Computed values

With DFT (r2SCAN), we obtain for Rh1 Ru1 Si1 [Pnma] a compression modulus of 258 GPa.
With DFT (r2SCAN), we obtain for As2 La2 Pt1 [P6$_3$/mmc] a total magnetic moment per atom of 0.00 Bohr magnetons per atom.
With r²SCAN+rVV10, we obtain for Cu1 K1 Mn1 Se2 [I$\bar{4}$m2] an atomic volume of 22.3 A^3/atom.
With DFT (r2SCAN), we obtain for Al3 Ca1 Ge1 S5 [P$\bar{3}$m1] a formation energy from the elements of -1.27 eV per atom.
Calculations on Cl6 Cr2 Rb1 [Cm] with r²SCAN+U+rVV10 yield a formation energy from the elements of -1.56 eV per atom.
Calculations on Cr1 F6 Lu1 [Fm$\bar{3}$m] with r²SCAN+U yield an atomic volume of 16.4 A^3/atom.
With HSEsol, we obtain for Ag2 S3 Zr1 [C2/m] a theoretical energy band gap of 1.59 eV.
Calculations on Pt5Al3 [Cmmm] with DFT-PBE yield a total magnetic moment per atom of 0.00 Bohr magnetons per atom.
Calculations on CoZrCl5F [P1] with r²SCAN+U yield a theoretical density of 2.81 g/cm^3 and an energy relative to competing phases of 50 meV per atom.
Calculations on Lu1 Nb1 O6 Ra2 [Fm$\bar{3}$m] with DFT (r2SCAN) yield a theoretical direct gap E$_g$^dir of 3.53 eV.
Calculations on Ho(OH)2Cl [P21/m] with hybrid DFT (HSE06) (remark: 4f levels left out) yield a theoretical direct gap E$_g$^dir of 6.21 eV.
Calculations on B1 Li1 O3 Zn1 [Cc] with hybrid DFT (HSE06) yield a theoretical direct gap E$_g$^dir of 5.77 eV, a theoretical density of 3.50 g/cm^3 and an energy relative to competing phases of -8 meV per atom.